DFT results

crystal & symmetry & system & method & result \\
\hline
CdSnTe₃ & #160 & (112̄0)-oriented surface, 8.8 Å thin film & GGA-PBE & mean distance to the closest neighbouring atom 2.869 Å; slab thickness between the outermost nuclei 8.223 Å; separation of the closest pair of atoms 2.799 Å \\
rock-salt HfN & Fm-3m & (001) surface, 9.1 Å film & GGA-PBE & mean distance to the closest neighbouring atom 2.196 Å; slab thickness between the outermost nuclei 6.904 Å; separation of the closest pair of atoms 2.114 Å \\
LiBeAs & #129 & (100)-oriented surface, 7.5 Å thin film & GGA-PBE & mean distance to the closest neighbouring atom 2.352 Å; slab thickness between the outermost nuclei 5.759 Å; separation of the closest pair of atoms 2.189 Å \\
RuIrO4 & Cmmm & (010) surface, 6.3 Å film & r²SCAN & mean distance to the closest neighbouring atom 1.939 Å; slab thickness between the outermost nuclei 5.741 Å; separation of the closest pair of atoms 1.874 Å \\
tin monoxide (SnO) & #62 & 2D sheet, 2 ML & rVV10 & mean distance to the closest neighbouring atom 2.163 Å; thickness between the outermost atoms 8.650 Å; average layer-to-layer distance 5.957 Å \\
zirconium monogermanide (ZrGe) & #225 & (001)-oriented surface, 16.2 Å thin film & GGA-PBEsol & mean distance to the closest neighbouring atom 2.673 Å; slab thickness between the outermost nuclei 13.90 Å; separation of the closest pair of atoms 2.622 Å \\
CeLaAl₂Si₂ & #44 & (010)-oriented surface, 4.3 Å thin film & GGA-PBE & mean distance to the closest neighbouring atom 2.651 Å; slab thickness between the outermost nuclei 2.551 Å; separation of the closest pair of atoms 2.452 Å \\
ScInGaN₃ & #11 & (100)-oriented surface, 16.7 Å thin film & GGA-PBE & mean distance to the closest neighbouring atom 2.141 Å; slab thickness between the outermost nuclei 15.59 Å; separation of the closest pair of atoms 1.942 Å \\
GeSiN₂O & #9 & (010)-oriented surface, 5.6 Å thin film & DFT-LDA & mean distance to the closest neighbouring atom 1.673 Å; slab thickness between the outermost nuclei 4.285 Å; separation of the closest pair of atoms 1.617 Å \\
Cs₂Rb & #69 & (010)-oriented surface, 7.5 Å thin film & GGA-PBEsol & mean distance to the closest neighbouring atom 5.003 Å; slab thickness between the outermost nuclei 3.976 Å; separation of the closest pair of atoms 4.862 Å \\
Ga4PAs2Sb & Cm & (010) surface, 6.2 Å film & GGA-PBE & mean distance to the closest neighbouring atom 2.454 Å; slab thickness between the outermost nuclei 4.894 Å; separation of the closest pair of atoms 2.343 Å \\
YSc₂N₃ & #164 & (101̄0)-oriented surface, 8.5 Å thin film & GGA-PBEsol & mean distance to the closest neighbouring atom 2.093 Å; slab thickness between the outermost nuclei 6.961 Å; separation of the closest pair of atoms 1.983 Å \\
InScO3 & C2/m & (001) surface, 13.1 Å film & GGA-PBEsol & mean distance to the closest neighbouring atom 2.073 Å; slab thickness between the outermost nuclei 10.90 Å; separation of the closest pair of atoms 1.978 Å \\
wurtzite mercury telluride & - & (112̄0)-oriented surface, 6.9 Å thin film & GGA-PBEsol & mean distance to the closest neighbouring atom 2.765 Å; slab thickness between the outermost nuclei 4.940 Å; separation of the closest pair of atoms 2.747 Å \\
SnPbSi₄Ge₆ & #8 & (010)-oriented surface, 18.3 Å thin film & GGA-PBEsol & mean distance to the closest neighbouring atom 2.452 Å; slab thickness between the outermost nuclei 17.59 Å; separation of the closest pair of atoms 2.379 Å \\
IrCo & #12 & (001)-oriented surface, 17.3 Å thin film & GGA-PBEsol & mean distance to the closest neighbouring atom 2.503 Å; slab thickness between the outermost nuclei 15.90 Å; separation of the closest pair of atoms 2.444 Å \\
Mo2ReS5Se & Cm & sheet, 2 layers & PBE+D3(BJ) & mean distance to the closest neighbouring atom 2.408 Å; thickness between the outermost atoms 9.464 Å; average layer-to-layer distance 6.102 Å \\
Hf2TaC3 & Immm & (010) surface, 9.1 Å film & r²SCAN & mean distance to the closest neighbouring atom 2.214 Å; slab thickness between the outermost nuclei 6.898 Å; separation of the closest pair of atoms 2.085 Å \\
NaCoF₄ & #65 & (010)-oriented surface, 7.1 Å thin film & GGA-PBEsol & mean distance to the closest neighbouring atom 1.962 Å; slab thickness between the outermost nuclei 6.344 Å; separation of the closest pair of atoms 1.840 Å \\
Sn₂SeTe & #166 & (112̄0)-oriented surface, 10.8 Å thin film & GGA-PBEsol & mean distance to the closest neighbouring atom 2.900 Å; slab thickness between the outermost nuclei 8.657 Å; separation of the closest pair of atoms 2.816 Å \\
layered perovskite KLaTiO₄ & - & (100)-oriented surface, 3.8 Å thin film & r²SCAN & mean distance to the closest neighbouring atom 2.064 Å; slab thickness between the outermost nuclei 4.193 Å; separation of the closest pair of atoms 1.709 Å \\
PtNiGe₂ & #26 & (010)-oriented surface, 18.2 Å thin film & GGA-PBE & mean distance to the closest neighbouring atom 2.423 Å; slab thickness between the outermost nuclei 16.75 Å; separation of the closest pair of atoms 2.392 Å \\
polar orthorhombic zirconia & - & (100)-oriented surface, 10.5 Å thin film & GGA-PBEsol & mean distance to the closest neighbouring atom 2.022 Å; slab thickness between the outermost nuclei 9.765 Å; separation of the closest pair of atoms 2.011 Å \\
Pb2CGe & P63mc & (10-10) surface, 3.6 Å film & GGA-PBE & mean distance to the closest neighbouring atom 2.365 Å; slab thickness between the outermost nuclei 3.313 Å; separation of the closest pair of atoms 2.184 Å \\